First-principles data

HfTi2NbN4 in Pmm2, #25, neutral Nb vacancy, supercell size: 32 atoms, reference: pure elements; PET-OMat-S (machine-learned potential); formation energy: 1.01 eV
ScInSi2O7 in C2, #5; PW91; hole mass (harmonic mean over directions): 2.362 m_e; energy of mixing from In2Si2O7 and Sc2Si2O7 in the C2/m structure: 1.525 meV/atom
NiAl, slab cut parallel to the (11-20) plane, approximately 8 Å thick, {110} in cubic notation, with tin replacing the outermost aluminum; DFT-PBE; work function: 4.43 eV
SrCo2Ge2(101) in I4/mmm, #139, film thickness 3.7 Å; DFT-PBEsol; surface energy: 1.45 J/m²
Ge7Si3 in Cm; DFT-PBE; lattice constant a: 6.942 Å; lattice constant b: 4.011 Å; lattice constant c: 16.51 Å
HgZn4Se3Te2 in R3m, (11-20) surface, 6.2 Å film; DFT-PBEsol; calculated band gap: 1.52 eV
GaPO4(100) in I-4, #82, film thickness 4.9 Å; DFT-PBEsol; surface energy: 0.90 J/m²
Co2CrSi in Fm-3m, As substituting for Si, 1 in 8; DFT-PBE; lattice constant a: 5.652 Å; mean distance from the doped site to its 8 nearest neighbours: 2.464 Å; change in volume per atom: 0.928 %